In4La5Sr (P4/mmm) by r2SCAN => D(E) averaged from about 0.4 eV below to about 0.4 eV above EF 0.938 states/eV per atom
HfNiRhSn (F-43m) by LAK => D(E) averaged from about 0.4 eV below to about 0.4 eV above EF 0.622 states/eV per atom
IrLiO6Sr3 (R-3c), sodium atom occupying a strontium lattice site, 1 in 12 by HSE06 (remark: doubtful: the cells may differ in a second way, such as a distortion that only some of them made, so their differences needn't come from the stated change) => D(E) averaged from about 0.4 eV below to about 0.4 eV above EF 0.061 states/eV per atom, degree of spin polarisation around EF -99.50 %
In2BiSe4 (Imma), Ge substituting for In (6-fold site), 1 in 8 by LDA => D(E) averaged from about 0.4 eV below to about 0.4 eV above EF 0.213 states/eV per atom
L12 AuCu3 (Pm-3m), Mn substituting for Cu, 1 in 24 by HISS => D(E) averaged from about 0.4 eV below to about 0.4 eV above EF 0.229 states/eV per atom, degree of spin polarisation around EF -2.50 %, total spin moment ms of the cell 4.758 μB, maximum local spin moment 4.554 μB
B4Ta2Ti (Immm) by r2SCAN => D(E) averaged from about 0.4 eV below to about 0.4 eV above EF 0.182 states/eV per atom
SrRhPF (P4/nmm) by r2SCAN => D(E) averaged from about 0.4 eV below to about 0.4 eV above EF 0.423 states/eV per atom
CoV3 (Pm-3n), platinum atom occupying a cobalt lattice site, 1 in 8 by LDA => D(E) averaged from about 0.4 eV below to about 0.4 eV above EF 1.128 states/eV per atom
N4TiZr3 (I4/mmm), neutral missing nitrogen atom (next to 1 Ti and 5 Zr), 32-atom cell by HISS => D(E) averaged from about 0.4 eV below to about 0.4 eV above EF 0.301 states/eV per atom
Ba4Mg5La (P4/mmm), neutral Ba vacancy (8-fold site), 40-atom cell by r2SCAN => D(E) averaged from about 0.4 eV below to about 0.4 eV above EF 0.995 states/eV per atom
Ga3Mg (Pm-3m) by LDA (remark: doubtful) => D(E) averaged from about 0.4 eV below to about 0.4 eV above EF 0.417 states/eV per atom
Ba4LaSn3O12 (Im-3m), Ge substituting for Sn, 1 in 6 by HISS => D(E) averaged from about 0.4 eV below to about 0.4 eV above EF 0.460 states/eV per atom
CsCl-type InYb, neutral xenon interstitial defect, 32-atom cell by SG4 => D(E) averaged from about 0.4 eV below to about 0.4 eV above EF 0.474 states/eV per atom
Au8BaNi4 (I4/mmm), neutral nickel self-interstitial, 26-atom cell by r2SCAN+rVV10 => D(E) averaged from about 0.4 eV below to about 0.4 eV above EF 0.846 states/eV per atom
AuPt4Sn (P21/m) by r2SCAN+SOC => D(E) averaged from about 0.4 eV below to about 0.4 eV above EF 0.510 states/eV per atom
GaGd3O (Pm-3m) by HSE06 => D(E) averaged from about 0.4 eV below to about 0.4 eV above EF 0.444 states/eV per atom, degree of spin polarisation around EF 35.59 %, maximum local spin moment 7.060 μB
S4Ti5 (I4/m) by vdW-DF-cx => D(E) averaged from about 0.4 eV below to about 0.4 eV above EF 0.765 states/eV per atom
HfN4Nb2V (P3m1) by PBEsol => D(E) averaged from about 0.4 eV below to about 0.4 eV above EF 0.321 states/eV per atom
CaY2Cu (P4/mmm), Li substituting for Cu, 1 in 8 by PBEsol => D(E) averaged from about 0.4 eV below to about 0.4 eV above EF 1.275 states/eV per atom
Fe3RuTa2 (P63/mmc), neutral ruthenium-on-iron antisite, 36-atom cell by PBEsol (remark: doubtful) => D(E) averaged from about 0.4 eV below to about 0.4 eV above EF 1.177 states/eV per atom, degree of spin polarisation around EF -0.30 %, total spin moment ms of the cell 4.117 μB, maximum local spin moment 1.010 μB
AuCuSn2 (P-1), antimony atom occupying a tin lattice site (site 3 of 3), 1 in 12 by vdW-DF-cx => D(E) averaged from about 0.4 eV below to about 0.4 eV above EF 0.371 states/eV per atom
CdF6Fr2K (I4/m), bromine atom occupying a fluorine lattice site (site 1 of 2), 1 in 18 by r2SCAN+D3(BJ)-ATM (remark: doubtful: the average over energy may be far from the value at the Fermi level itself, and can even change the other way) => D(E) averaged from about 0.4 eV below to about 0.4 eV above EF 0.646 states/eV per atom
Bi8La4Ni3 (P-4m2) by LDA => D(E) averaged from about 0.4 eV below to about 0.4 eV above EF 0.668 states/eV per atom
Co2Hf2Si3Zr (Cmcm) by PBEsol => D(E) averaged from about 0.4 eV below to about 0.4 eV above EF 0.736 states/eV per atom
AuPd2Sn (P4/mmm), neutral palladium-on-tin antisite, 32-atom cell by optPBE-vdW => D(E) averaged from about 0.4 eV below to about 0.4 eV above EF 0.439 states/eV per atom
Ge11Sn (Pm), neutral missing germanium atom (site 5 of 11), 24-atom cell by r2SCAN => D(E) averaged from about 0.4 eV below to about 0.4 eV above EF 0.168 states/eV per atom
C7Hf5Ti2 (P-1), neutral carbon self-interstitial, 42-atom cell by r2SCAN+SOC => D(E) averaged from about 0.4 eV below to about 0.4 eV above EF 0.149 states/eV per atom
CsCl-type CoGa, palladium atom occupying a cobalt lattice site, 1 in 16 by LDA => D(E) averaged from about 0.4 eV below to about 0.4 eV above EF 0.658 states/eV per atom, total spin moment ms of the cell 0.000 μB, maximum local spin moment 0.000 μB
Zr3AlC2 MAX phase (P63/mmc), Ga substituting for Al, 1 in 6 by PBEsol => D(E) averaged from about 0.4 eV below to about 0.4 eV above EF 0.324 states/eV per atom
BMg2Pt6 (Fm-3m) by HSE06 => D(E) averaged from about 0.4 eV below to about 0.4 eV above EF 0.374 states/eV per atom
As2Ga4NP (Pmm2), antimony atom occupying a phosphorus lattice site, 1 in 4 by r2SCAN+SOC => D(E) averaged from about 0.4 eV below to about 0.4 eV above EF 0.029 states/eV per atom
CoIrLa6 (R-3), ruthenium atom occupying a cobalt lattice site, 1 in 4 by PBEsol => D(E) averaged from about 0.4 eV below to about 0.4 eV above EF 1.114 states/eV per atom